Simulation summary

1. CaMg6In2 intermetallic in P4/mmm, no. 123: r²SCAN bulk modulus 40 GPa
2. SiGe5P8 in Cc, no. 9: r²SCAN volume 21.7 A^3/atom
3. potassium gallium oxide (KGaO2) in P-3m1, no. 164: GGA-PBEsol (remark: without LO-TO splitting) maximum zone-center phonon frequency (no LO-TO splitting) 539 cm⁻¹
4. YTi3 intermetallic in Cmcm, no. 63: rev-vdW-DF2 (remark: doubtful: it includes the strain energy of another functional's geometry) heat of formation 0.21 eV atom⁻¹
5. Ti6HfNb2In3 intermetallic in Cmmm, no. 65, ε_biax = -1.2% in the (001) plane: PET-OMat-S (machine-learned potential) volume 18.8 A^3/atom
6. AlGa4BN6 in R3, no. 146, uniaxial [0001] strain of -1%: r²SCAN lattice parameter along the a axis 5.325 Å, cell parameter along the c axis 14.81 Å, crystal density 5.489 g/cc, mean nearest-neighbour distance 1.777 Å, minimum first-shell distance around B 1.643 Å, maximum first-shell B–neighbour separation r_max 1.646 Å
7. zinc-blende SiGe in F-43m, at 4.5 GPa: r²SCAN ν_VRH 0.234, polycrystalline longitudinal elastic wave velocity v_l 6.844 km s⁻¹, transverse elastic wave velocity in the polycrystal 4.036 km s⁻¹, θ_D from elastic constants 488.0 K
8. Sr2As2O2S3 in C2/m, no. 12: r²SCAN harmonic mean of the directional hole effective masses 0.382 m_0
9. magnesium zirconium oxide (MgZrO3) in R-3c, no. 167: DFT-LDA calculated minimum direct energy gap 3.999 eV
10. Al2BAs3 in I-4m2, no. 119, ε_biax = +0.75% in the (001) plane: DSH calculated E_g 1.58 eV
11. rubidium thallium selenide (RbTlSe) in R3m, no. 160: r²SCAN heat of formation -0.87 eV atom⁻¹
12. Al4As3Sb in R3m, no. 160: MACE-MPA-0 (machine-learned potential) elastic constant C44 27.39 GPa, ν_VRH 0.313, estimated Vickers hardness (empirical correlation) 4.637 GPa, polycrystalline longitudinal elastic wave velocity v_l 5.435 km s⁻¹, transverse elastic wave velocity in the polycrystal 2.837 km s⁻¹, θ_D from elastic constants 324.4 K
13. CoNi2Pt3Cu6 intermetallic in C2/m, no. 12: SevenNet-0 (machine-learned potential) transverse elastic wave velocity in the polycrystal 1.926 km s⁻¹, θ_D from elastic constants 276.8 K
14. Ca2RhPdGa intermetallic in Imm2, no. 44: GGA-PBEsol volume 20.4 A^3/atom
15. YCu5Te in P4/mmm: vdW-DF3-opt2 volume 17.3 A^3/atom
16. CrCu3 in Pm-3m: r²SCAN density of electronic states g(E) within roughly 0.4 eV on either side of the Fermi level 0.375 states/eV per atom, maximum phonon frequency at Γ (simulation cell) 264.9 cm⁻¹, largest atomic spin magnetic moment 3.630 μB